DFT results

Crystal, System, Method, Remark, Result
amorphous SiO2 with 4.1 OH per nm², "reaction O-[C4H12NSi]* + TiCl4 → O-TiCl3* + [C4H12NSi]Cl at a full inhibitor layer of bis(dimethylamino)dimethylsilane (bound by SiMe2(NMe2)2 + H* → SiC4H12N* + C2H7N; 2.1 per nm²), 1.45 nm² cell", optB88-vdW//r2SCAN+rVV10, not checked against measurements; one patch of a glass that a learned potential made; the slab has a lower form, "apparent barrier (transition state vs. separated reactants) 1.00 eV; reaction barrier from the adsorbed state 1.63 eV; reaction energy to the adsorbed products, relative to the separated reactants 0.16 eV; E(separated products) − E(separated reactants) 0.18 eV"
bare Ru(0001), "reaction HfCl4 → HfCl3* + Cl* at a full inhibitor layer of butanoic acid (bound by nPrCOOH → C4H7O2* + ½ H2; 6.3 per nm²), 1.57 nm² cell", r2SCAN+rVV10, "not checked against measurements; from a constrained structure, not a true saddle; the inhibitors move aside, over an unknown barrier", "apparent barrier (transition state vs. separated reactants) 2.57 eV; reaction barrier from the adsorbed state 2.92 eV; ETS(inhibited) − ETS(uninhibited), each at its best site 5.39 eV"